Na4Zn3V3O12Cl (R3c) was studied in r²SCAN, where its magnetic moment equals 0.00 μB per atom.
CsPbF3 (P4mm) was studied in r²SCAN+rVV10, where its magnetic moment equals 0.00 μB per atom.